According to r2SCAN+rVV10, a short-circuited Ag(001)/PbZr0.5Ti0.5O3(001)/Ag(001) capacitor with a tetragonal P4mm film (16 cation planes thick, ending in (Zr,Ti)O2 below and PbO above, ordered alloy, fcc Ag strained to fit the film, single domain, polarized away from the top interface) (remark: not checked against measurements; an interface reacted) has a film-center-to-bulk ratio of out-of-plane polarization of 89 %.
At the HSE06//r2SCAN+rVV10 level, the reaction NH2(surface) + HBr(g) → Br(surface) + NH3(g) on AlN(10-10), with one NH2 on each top Al and one H on each top N, after replacing 6.5 NH2 per nm² by Br (0.93 nm² cell) (remark: not checked against measurements) shows a mean ΔE_rxn from zero up to this coverage of -0.60 eV and an incremental reaction energy, averaged from 4.3 per nm² up to this coverage of -0.10 eV.
According to r2SCAN ΔSCF, Lu on Hf's site next to a vacancy of O in monoclinic HfO2 (P21/c) (charge -1, on the O site with 4 Hf at 2.14 to 2.25 Å, atom: Hf with 6 O at 2.05 to 2.23 Å, 2.2 Å from the defect) (remark: such values missed their lab check, which had only other elements; the frozen core may make Hf's shifts 10 to 20% too large) has a Hf 4f core-level binding energy shift from the defect-free crystal of -0.95 eV, an initial-state Hf 4f binding-energy shift with respect to the pristine crystal of -0.51 eV and a final-state term of the Hf 4f CLS (referenced to the defect-free bulk) of -0.44 eV.
According to DFT (r2SCAN), P substituting for O (P_O) in wurtzite zinc oxide (charge -1, C3v symmetry, atom: the defect's P, with 4 Zn as neighbours) has an ωE (stiffest axis, all other atoms clamped) of 379 cm^-1, a middle principal Einstein frequency of the atom with the rest of the lattice held fixed of 378 cm^-1 and a ν̃_E (softest axis, all other atoms fixed) of 368 cm^-1.
At the DFT (PBEsol) level, Mg-substituted BeO in the layered hexagonal phase, kept flat, with Mg at 8.33% cation-site occupancy (0 GPa, Be44Mg4O48 quasirandom supercell, single configuration) (remark: the same calculation in HSE06 missed its lab check) shows a computed VBM–CBM gap (counting any defect levels) of 5.57 eV.
According to TASK, interstitial hydrogen near the interfaces of SiO2 with the two polar faces of Al0.25Ga0.75N (depth 2.6 Å in Al0.25Ga0.75N from interface 2 (N-polar (000-1) Al0.25Ga0.75N/SiO2), q = +1: bonded to 1 N, q = -1: bonded to 3 Al) (remark: one site in one model; its depth differs with its charge; the same calculation in HSE06 missed its lab check) has an ε(+1/-1) − E_VBM, Al0.25Ga0.75N of 2.68 eV.
At the transition-state theory on rev-vdW-DF2 on r2SCAN+rVV10 geometries level, one triplet O2 molecule in amorphous phase of Na2Si2O5 (remark: not checked against measurements; a learned potential made the glass; the search can miss sites where the gas takes an electron or reacts; uncertain by an order of magnitude or more; a real film may be far more permeable; in some cells a lower path may be missing, or one of the path's saddles is unconfirmed, so the barrier may be too low) shows a log₁₀[P/(mol m⁻¹ s⁻¹ Pa⁻¹)] for the dilute gas at 25 °C, 5-cell median of -38.7, a log₁₀[P/(mol m⁻¹ s⁻¹ Pa⁻¹)] for the dilute gas at 200 °C, 5-cell median of -30.1 and a log₁₀[P/(mol m⁻¹ s⁻¹ Pa⁻¹)] for the dilute gas at 400 °C, 5-cell median of -25.7.
According to DFT (r2SCAN), platinum impurity at the CSL Σ5 (310)[001] symmetric tilt boundary in fcc copper (solute on the Cu site 2.7 Å away from the interface plane, boundary area of 0.81 nm² per solute atom) (remark: this method missed its lab check) has an impurity segregation energy with respect to the substitutional position in bulk Cu (negative = attractive) of 0.05 eV.
At the rev-vdW-DF2 level, Al(C2H5)3 on the Al-terminated (100) surface of RuAl precovered with 5.6 Cl/nm² (A = 1.07 nm²) (remark: the search may have missed a lower arrangement of the layer) shows a q_ads (Bader) of 0.04 e, a ΔΦ_ads of -0.82 eV and an upper end of the adsorbate's harmonic vibrational spectrum of 3020 cm^-1.
At the HSE06 on r2SCAN geometries level, a Ga atom (bonded to 4 O; 3.94 Å from the defect) at an O vacancy holding one H (charge +1; as H on metal; the missing O was bonded to 2 In and 1 Ga; nearest metals In at 1.9 Å, In at 2.1 Å, Ga at 2.8 Å, Zn at 3.3 Å and Ga at 3.4 Å) in amorphous In-Ga-Zn oxide (In:Ga:Zn = 1:3:2) (remark: such values missed their lab check; a learned potential made the glass) shows a ⁷¹Ga quadrupole coupling C_Q (eQV_zz/h) of 17.4 MHz.
According to DFT (r2SCAN), an O atom (bonded to 3 Ga; 2.83 Å from the defect) at an O vacancy with one H 2.9 Å away (charge -1; as H on metal; the missing O was bonded to 4 Ga; the metals nearest to the vacant site are Ga at 1.4 Å, Ga at 1.5 Å, Ga at 2.4 Å, Ga at 3.5 Å and Ga at 3.8 Å) in amorphous In-Ga oxide (In:Ga = 1:5) (remark: such values missed their lab check; a learned potential made the glass; metals trap two of the electrons, and in HSE06 such forms are almost never as stable as charge +1) has a C_Q (e²qQ/h) of ¹⁷O of 5.58 MHz and a ηQ of 0.34.
At the DD-PBE0 level, the O-site F dopant in amorphous InGaZnO (In/Ga/Zn = 2/1/3) (in place of an O atom that was bonded to Zn at 1.88 and 1.92 Å and In at 2.04 Å, Fermi level at the bottom of the conduction band, with 1/2 F2 and 1/2 O2 as references) (remark: a learned potential made the glass; not checked against measurements; one site in one model; includes a lasting rearrangement of the glass) shows an E^f (q = +1) of -0.86 eV.